DFT results

PBEsol on HSE06 geometries gives B on Si's site next to N on O's site in alpha-quartz SiO2 (P3221) (charge 0, spin 1, about C1 symmetry, nucleus: O with 2 Si at 1.59 to 1.62 Å, 2.63 Å from the atom with the most spin) (remark: the ground state is unsure; HSE06, which gave the structure, may spread the hole too far) an isotropic ¹⁷O hyperfine coupling a of -6.82 MHz, an axial ¹⁷O hyperfine coupling b (A∥ = a + 2b) of -2.93 MHz, a quadrupole coupling eQVzz/h of ¹⁷O of -4.85 MHz and a net spin on the atom (in its Voronoi cell) of 0.040 electrons.

DD-PBE0 on HSE06 geometries predicts that S on O's site in monoclinic HfO2 (P21/c) (charge -1, spin 1/2, on the O site with 3 Hf at a mean 2.08 Å, about C1 symmetry, nucleus: O with 4 Hf at 2.13 to 2.27 Å, 2.14 Å from the atom with the most spin) has an isotropic ¹⁷O hyperfine coupling a of 0.54 MHz, an axial ¹⁷O hyperfine coupling b (A∥ = a + 2b) of -6.14 MHz, a quadrupole coupling eQVzz/h of ¹⁷O of -0.34 MHz and a net spin on the atom (in its Voronoi cell) of 0.075 electrons.